Calculated properties

binary-encounter-Bethe (BEB) theory on G0W0 levels//ωB97X-D3(BJ) predicts that gaseous triazole (name: 1,2,4-triazole) (remark: not checked against measurements) has a total electron-impact ionization cross section at 100 eV of 9.82 Å², a total electron-impact ionization cross section at 200 eV of 8.06 Å², a total electron-impact ionization cross section at 500 eV of 4.85 Å² and a total electron-impact ionization cross section at 1000 eV of 2.97 Å².
binary-encounter-Bethe (BEB) theory on G0W0 levels//ωB97X-D3(BJ) predicts that gaseous V(NtBu)Cl3 (name: (tert-butylimido)trichlorovanadium) (remark: not checked against measurements) has a total electron-impact ionization cross section at 100 eV of 26.0 Å², a total electron-impact ionization cross section at 200 eV of 20.6 Å², a total electron-impact ionization cross section at 500 eV of 12.1 Å² and a total electron-impact ionization cross section at 1000 eV of 7.30 Å².
binary-encounter-Bethe (BEB) theory on G0W0 levels//ωB97X-D3(BJ) predicts that gaseous PhNO2 (name: nitrobenzene) (remark: not checked against measurements) has a total electron-impact ionization cross section at 100 eV of 17.3 Å², a total electron-impact ionization cross section at 200 eV of 14.2 Å², a total electron-impact ionization cross section at 500 eV of 8.53 Å² and a total electron-impact ionization cross section at 1000 eV of 5.23 Å².
binary-encounter-Bethe (BEB) theory on G0W0 levels//ωB97X-D3(BJ) predicts that gaseous IrOCl4 (name: tetrachlorooxoiridium) (remark: not checked against measurements) has a total electron-impact ionization cross section at 100 eV of 19.5 Å², a total electron-impact ionization cross section at 200 eV of 15.5 Å², a total electron-impact ionization cross section at 500 eV of 9.07 Å² and a total electron-impact ionization cross section at 1000 eV of 5.49 Å².
binary-encounter-Bethe (BEB) theory on G0W0 levels//ωB97X-D3(BJ) gives gaseous SnCl3(OMe) (name: trichloro(methoxo)tin) (remark: not checked against measurements) a total electron-impact ionization cross section at 100 eV of 17.1 Å², a total electron-impact ionization cross section at 200 eV of 13.4 Å², a total electron-impact ionization cross section at 500 eV of 7.74 Å² and a total electron-impact ionization cross section at 1000 eV of 4.66 Å².
binary-encounter-Bethe (BEB) theory on G0W0 levels//ωB97X-D3(BJ) predicts that gaseous MoO2Cl2(NHMe2) (name: dichloro(dimethylamine)dioxomolybdenum) (remark: not checked against measurements) has a total electron-impact ionization cross section at 100 eV of 22.2 Å², a total electron-impact ionization cross section at 200 eV of 18.0 Å², a total electron-impact ionization cross section at 500 eV of 10.7 Å² and a total electron-impact ionization cross section at 1000 eV of 6.52 Å².